Calculated properties

With r²SCAN, we obtain for GaHfZnZr (I-4m2) a density of states within about 0.2 eV of the Fermi level of 0.659 states/eV per atom and a mean Fermi velocity of 3.913 10⁵ m/s.